With r2SCAN+rVV10 shifted to the HSE06 gap, we obtain for SrSb2Se4 [#63] an index of refraction for a-polarized light (589 nm) of 4.02, a refractive index along the b axis at 589 nm of 4.43 and a refractive index nc at 589 nm of 4.92. With r2SCAN+rVV10, we obtain for C26H22N6S8 [#2] a shortest C–H distance of 1.09 angstrom, a shortest C–N distance of 1.16 angstrom, a shortest C–C distance of 1.35 angstrom and a shortest C–S distance of 1.67 angstrom. Calculations on K2MnP2S6 [P21/c] with r2SCAN+rVV10 yield an average volume of potassium atoms by Bader partitioning of 21.9 Å³, an average volume of manganese atoms by Bader partitioning of 12.1 Å³, an average volume of phosphorus atoms by Bader partitioning of 10.7 Å³ and an average volume of sulfur atoms by Bader partitioning of 31.3 Å³. Calculations on Li2UCl5 [Pmmn] with r2SCAN+U yield an effective mass of electrons of 3.40 mₑ. Calculations on La4Ni3FeO12 [#2] with r2SCAN+U yield a number of electrons in occupied 5d states per La atom of 1.1, an occupied La 5d band centre relative to EF of -3.44 eV, a number of electrons in occupied 4f states per La atom of 0.2, an occupied La 4f band centre relative to EF of -2.56 eV, a number of electrons in occupied 3d states per Ni atom of 8.1 and an occupied Ni 3d band centre relative to EF of -3.80 eV. With r2SCAN, we obtain for Co4Ni8Rh [C2/m] a volume per atom of 10.9 Å^3/atom. With r2SCAN, we obtain for Ag3Au3Sn2 [#12] an electronic density of states N(EF) with SO coupling of 0.30 per eV per atom. Calculations on ZnSc6Se3S2 [#12] with r2SCAN yield a real part of the dielectric constant at a wavelength of 633 nm of -2.4 and an imaginary relative permittivity (2nk) at 633 nm of 9.7. Calculations on Nb3VMn4 [#123] with r2SCAN (remark: metallic, and in good metals electrons carry most of the heat) yield a B/G ratio of 1.94, a longitudinal sound velocity vL of 5.55 km s⁻¹, a speed of sound (transverse waves) of 3.07 km s⁻¹, an average sound velocity of 3.42 km s⁻¹, a ΘD of 419 K and a minimal lattice thermal conductivity (k_min) of 1.1 W/mK. With r2SCAN+rVV10, we obtain for Cs2LiPa2Se6 [C2/m] a magnetic moment at the Pa site of 0.48 μB. With r2SCAN, we obtain for Ti2Pd5Cu [#139] an unscreened intraband plasma energy of 2.89 eV, a smallest eigenvalue of the unscreened plasma frequency tensor of 2.76 eV, a lowest plasmon energy ħω_pl of 9.63 eV, a fraction of incident sunlight absorbed by an opaque specimen of 39 %, a visible light transmittance of a 10 nm film of 11 % and a hyperbolic bandwidth of 0.00 eV. Calculations on Cs4CaBr6 [#167] with r2SCAN+rVV10 yield an effective mass of electrons of 0.41 mₑ. Measurements on ZnAl2Te4 (phase not stated) find a density of 4.95 g/cm³ (structure assignment uncertain). With r2SCAN+rVV10, we obtain for ZnAl2Te4 [P-42m] a modulus of rigidity of 23.7 GPa, an elastic modulus (E) of 59.5 GPa, a transverse contraction ratio of 0.26, a density ρ of 4.94 g/cm^3, a K of 41.0 GPa and a universal anisotropy of 0.89. Calculations on SrCuH3 [#36] with r2SCAN yield a shortest Cu–H distance of 1.61 angstrom and a shortest Sr–H distance of 2.52 angstrom. Calculations on Au6InGe2 [#12] with r2SCAN yield a shortest Au–Ge distance of 2.57 angstrom, a shortest Au–Au distance of 2.76 angstrom and a shortest Au–In distance of 2.76 angstrom. Calculations on YNiSi [#187] with r2SCAN yield a position of the reflectivity dip of 400 nm and a reflectivity at the dip of 20 %. With r2SCAN, we obtain for Y2Au3Si2 [#12] a DOS at EF of 0.28 per eV per atom. With r2SCAN, we obtain for LaAu2Ga2Sn [#164] a shortest Au–Ga distance of 2.63 angstrom, a shortest Au–Sn distance of 3.04 angstrom and a shortest La–Ga distance of 3.20 angstrom. With r2SCAN+rVV10, we obtain for Cs4OI2 [I4/mmm] a formation energy relative to the convex hull of 42 meV per atom, a cohesive energy of 2.81 eV per atom, a density ρ of 4.19 g/cm^3 and a SOC-corrected formation energy of -1.541 eV per atom. Calculations on Cs2U3O8(TeO3)2 [#2] with r2SCAN shifted to the HSE06 gap with spin–orbit coupling yield a refractive index (589 nm, 4° from c) of 1.82, a refractive index for 589 nm light polarised at an angle of 47° to the b-axis of 1.87 and a refractive index at 589 nm in a direction 32° from the a axis of 1.92. With HSE06, we obtain for KCeHg2Br8 [P-1] a calculated energy band gap of 3.12 eV. With r2SCAN, we obtain for Ta2Ni3Pt2 [C2/m] an ωp of 3.49 eV, a root-mean-square Fermi velocity of 3.77 ×10⁵ m/s, a ρλ of 16.9 ×10⁻¹⁶ Ω m², a plasma frequency along the direction where it is lowest of 2.68 eV, a largest principal value of ωp of 3.92 eV and a figure of merit ρλ along the optimal transport axis of 12.0 ×10⁻¹⁶ Ω m². With r2SCAN, we obtain for Y2NiCu [P21/m] an Y 4d partial density of states at the Fermi level per eV per Y atom of 0.79, a Ni 3d partial density of states at the Fermi level per eV per Ni atom of 0.26 and a Cu 3d partial density of states at the Fermi level per eV per Cu atom of 0.058. With r2SCAN, we obtain for Ba8ZnGe2 [#12] a formation energy per atom of -0.33 eV per atom. Calculations on TlCaSeCl [#160] with r2SCAN+rVV10 shifted to the HSE06 gap yield a direct absorption onset at α = 1 μm⁻¹ of 3.66 eV, a calculated excess of the optical onset over the energy gap of 0.54 eV, a direct absorption onset at α = 10 μm⁻¹ of 3.88 eV, an absorption coefficient at 589 nm from direct transitions of 0.00 per μm and a maximum theoretical PV efficiency for a 0.5-micrometer-thick absorber (direct absorption only) of 0.8 %. Calculations on C24H40CoN2Si2 [#2] with r2SCAN+rVV10 yield a VB effective density of states at 300 K of 6.5e+20 cm^-3, a splitting between the top valence band and the next same-spin band of 1.34 eV and a depth of the opposite-spin valence-band top below the VBM of 1.21 eV. Calculations on ZrWRh6 [#123] with r2SCAN yield a maximum ρλ over the transport axes of 10.1 ×10⁻¹⁶ Ω m². With HSE06, we obtain for NiPS [#14] a calculated energy band gap of 0.00 eV. With GW (G0W0 from r2SCAN), we obtain for Sr6Cu3N5 [P42mc] a VBM quasiparticle weight Z of 0.69 and a quasiparticle residue at the bottom of the conduction band of 0.77. Calculations on C5H10Cl3MoO2 [#2] with r2SCAN+rVV10 yield an average volume of molybdenum atoms by Bader partitioning of 11.4 Å³, an average volume of hydrogen atoms by Bader partitioning of 6.6 Å³, an average volume of carbon atoms by Bader partitioning of 8.9 Å³, an average volume of oxygen atoms by Bader partitioning of 15.8 Å³ and an average volume of chlorine atoms by Bader partitioning of 30.4 Å³. With r2SCAN, we obtain for BaSc2O(BO3)2 [#155] a density-of-states mass of conduction electrons of 0.65 mₑ, a conduction band effective density of states Nc at 300 K of 1.3e+19 cm^-3, an energy difference between the first and second conduction bands of 1.07 eV, a hole effective mass mh* of 3.5 mₑ, a hole DOS mass mdh of 3.6 mₑ and a VB effective density of states at 300 K of 1.7e+20 cm^-3. With r2SCAN, we obtain for Cu6AuGe2 [P-62m] a number of electrons in occupied 3d states per Cu atom of 9.8, an occupied Cu 3d band centre relative to EF of -3.28 eV, a number of electrons in occupied 5d states per Au atom of 9.7, an occupied Au 5d band centre relative to EF of -5.10 eV, a number of electrons in occupied 4s states per Ge atom of 1.6 and an occupied Ge 4s band centre relative to EF of -9.03 eV.